Computed values

Within DFT-HSE06, the point defect S_{O} in rhombohedral V2O3 (1-in-24 replacement) (remark: doubtful: it includes the strain energy of another functional's geometry) is found to have a substitution energy of 4.9 eV. Within rVV10, the point defect Al_{Sn} in monoclinic SnSe5 (space group No. 12) (1-in-6 replacement) is found to have a substitution energy of -0.6 eV. Within DFT-PBEsol, Si-site vanadium in ε-FeSi-type NiSi (1-in-16 replacement) is found to have a substitution energy of 0.0 eV. Within DFT-PBEsol, the point defect S_{Sb} in trigonal InSb (space group No. 156) (1-in-18 replacement) (remark: doubtful) is found to have a substitution energy of -0.3 eV.